Calculated properties

Compound	System	Theory	Remark	Result
Ti(C6H6)2/SiH2I2 thermal ALD process for TiSi2 on Si-terminated TiSi2(111) (C54 phase)	doses: 10 Pa for 2 s then 100 Pa for 10 s, with 5 s purges	a mean-field microkinetic model on optB88-vdW//rev-vdW-DF2 (worse than guessing on published processes)	this model missed its lab check; the model has no sink for the precursor's carbon, so any that stays limits growth; saturation is unsure, as dense layers rebuild the surface; no growth of TiSi2, with solid SiC favoured; that may be false, as this functional puts deposition too far uphill; the lack of growth may be false, as a ligand can't leave in the model	net Si GPC at 100 °C 0.00 atoms/nm²; net Ti GPC at 100 °C 0.00 atoms/nm²
thermal-mode ALD of WSi2, step 1 WBr5, step 2 SiH3N(CH3)2, on the Si-terminated tetragonal WSi2(112) growth surface	doses: 10 Pa for 2 s then 100 Pa for 10 s, with 5 s purges	a mean-field microkinetic model on RPBE//rev-vdW-DF2 (worse than guessing on published processes)	this model missed its lab check; growth from the precursor alone may be false; some by-products' volatility is assumed; saturation is unsure, as dense layers rebuild the surface; unlimited, CVD-like growth from an endless supply of gas, off the film's composition	net Si GPC at 400 °C 0.013 atoms/nm²; net W GPC at 400 °C 0.97 atoms/nm²